First-principles data

| crystal | symmetry | theory | mean imaginary dielectric constant ε₂ due to interband transitions at wavelengths of 800 to 2500 nm |
|---|---|---|---|
| Se₆Sn₂Tl₃Y | C2/m | r2SCAN+rVV10 | 3.9 |
| InSb₂Se | Cm | r2SCAN+rVV10 | 25 |
| NiV | Pmma | DFT-r2SCAN | 46 |
| GeHg₂Se | Pmn2₁ | r2SCAN+rVV10 | 26 |
| Hf4CuC3 | P63/mmc | DFT-r2SCAN | 32 |
| AuCuPtTi | I4̄m2 | DFT-r2SCAN | 34 |
| AuNSc₄Sn | Cmcm | DFT-r2SCAN | 23 |
| Au₂Pd₃Zr | Cmmm | DFT-r2SCAN | 25 |
| Y6Pt2Te3S | C2/m | r2SCAN+rVV10 | 20 |
| AgGe₃Te₄ | Pm | r2SCAN+rVV10 | 32 |
| Al₅Ir₂ | Cccm | DFT-r2SCAN | 21 |
| Al₃Fe₅ | Cmmm | DFT-r2SCAN | 23 |
| Ni₁₂TaTi₃ | P4/mmm | DFT-r2SCAN | 22 |
| LaScRu | P4/nmm | DFT-r2SCAN | 28 |
| As₄Pd₃SnSr₂ | P4̄m2 | DFT-r2SCAN | 32 |
| CoTaZn | Cmcm | DFT-r2SCAN | 31 |